First-principles data

We ran r2SCAN with spin-orbit coupling on α-HC(NH2)2SnI3 (Amm2) and found that its proportion of conduction band edge spin polarization along one axis, r2SCAN meta-GGA is 98 %, its spin splitting at the bottom of the conduction band with the r2SCAN meta-GGA is 69 meV, its r2SCAN split-off energy at the conduction band minimum is 0.370 eV, its r2SCAN share of the spin texture along one axis near the VBM is 68 % and its r2SCAN spin splitting at the valence band maximum is 83 meV.